Computed values

r2SCAN run on Ca3PbSe4 (Imma, No. 74) finished: formation energy = -1.90 eV per atom
PBEsol run on SrAlBr6 (Fm-3m, No. 225) finished: formation energy = -1.30 eV per atom
BEEF-vdW run on distrontium iridium tetroxide (I4/mmm, No. 139) finished: formation energy = -2.00 eV per atom
PET-OMat-S (machine-learned potential) run on L12 Pt3Ag finished: formation energy = 0.02 eV per atom
rev-vdW-DF2 run on AlSnTe3 (P-31m, No. 162) finished: formation energy = -0.22 eV per atom
r2SCAN+D3(BJ)-ATM run on C8H6N2O2Te4 (P-1, No. 2) finished: formation energy = 0.00 eV per atom
rSCAN run on ScNbF8 (Amm2) (remark: doubtful: it includes the strain energy of another functional's geometry) finished: formation energy = -3.57 eV per atom
SCAN run on VRu4Ge3 (I4/mmm, No. 139) finished: formation energy = -0.34 eV per atom
BEEF-vdW run on LiYbAg2P2 (P-3m1, No. 164) (remark: doubtful: differences from other cells or methods may come from unequal k-meshes, smearings or other settings) finished: formation energy = -0.59 eV per atom
HSE06 run on CaVIrGe2 (I-4m2) (remark: doubtful: it includes the strain energy of another functional's geometry) finished: formation energy = -0.61 eV per atom
PBEsol run on Sc2HfO (P6_3/mmc, No. 194) finished: formation energy = -1.55 eV per atom
r2SCAN run on Pt2Sn5 (R-3m, No. 166) finished: formation energy = -0.31 eV per atom
PBEsol run on Ti3Ag (Pm-3m, No. 221) finished: formation energy = 0.06 eV per atom
LDA run on Mg4ZnCdS6 (C2) (remark: doubtful: it includes the strain energy of another functional's geometry) finished: formation energy = -1.25 eV per atom
LDA run on Ta5Mn4Ni (P4/mmm, No. 123) finished: formation energy = -0.22 eV per atom
HSE06 run on MgSn2ZnTe4 (Pmm2, No. 25) finished: formation energy = -0.36 eV per atom
r2SCAN+D3(BJ) run on LuHBrI (P-3m1, No. 164), P-3m1 order with 15% unlike pairs finished: formation energy = -1.63 eV per atom
revTPSS run on MgAu2In (Fm-3m, No. 225) finished: formation energy = -0.38 eV per atom
PET-OMAD-S (machine-learned potential) run on zinc silicon arsenide (Pna2_1, No. 33) finished: formation energy = -0.16 eV per atom [expt.: ZnSiAs2 (I-42d): formation enthalpy = -92.9 kJ/mol]
SevenNet-l3i5 (machine-learned potential) run on Ti2RuNi2Si5 (I4mm), I4mm order with 69% unlike pairs (remark: doubtful: it relaxed to a cell whose proportions differ from the given one's by over 8%) finished: formation energy = -0.50 eV per atom
PBEsol run on Mo4TaN4 (I4/m, No. 87) finished: formation energy = -0.56 eV per atom
PET-OMAD-S+D3(BJ) (machine-learned potential) run on Na3ScCl6 (R-3) finished: formation energy = -2.06 eV per atom
r2SCAN run on Zr5TaGe4 (P4/m, No. 83) finished: formation energy = -0.84 eV per atom
vdW-DF-cx run on KAlZr2O6 (Pmmm, No. 47) (remark: doubtful: it includes the strain energy of another functional's geometry) finished: formation energy = -3.00 eV per atom
PBEsol run on Ba2TiTaO6 (Fm-3m, No. 225) finished: formation energy = -3.19 eV per atom
r2SCAN+D3(BJ) run on As2TeSeBr2 (Pm, No. 6) finished: formation energy = -0.34 eV per atom
PBEsol run on Au2GaTe3 (Cc, No. 9) finished: formation energy = -0.12 eV per atom
r2SCAN run on CsRbRhCl4Br2 (I-4m2, No. 119) finished: formation energy = -1.42 eV per atom
PBEsol run on YPtAlGe (Cmcm, No. 63) finished: formation energy = -1.00 eV per atom
LDA run on Ge2SnCl7F (Cm, No. 8) (remark: doubtful: it includes the strain energy of another functional's geometry) finished: formation energy = -1.18 eV per atom
PET-OMat-S (machine-learned potential) run on Li2ZnSiS2Te2 (C2) finished: formation energy = -0.75 eV per atom
HSE06+D3(BJ) run on Hf2ZrSe4Te2 (C2/m, No. 12) (remark: doubtful: it includes the strain energy of another functional's geometry) finished: formation energy = -1.33 eV per atom